DFT results

## Ga2 Sr1 Zn1 (space group Cmcm, no. 63), (110)-oriented surface, slab thickness = 8.5 Å
BEEF-vdW results
workfunction: 2.65 eV

## Co1 Hf2 Sn1 (space group P21/m, no. 11), (100)-oriented surface, slab thickness = 10.9 Å
optB88-vdW results
workfunction: 4.13 eV